At the r2SCAN+SOC level, H4PbNCl3 (space group R3) (+1.12% shear strain between [1-100] and [0001]) shows an E(ε) − E(0) of 0.073 meV/atom and a shear stress of 0.111 GPa.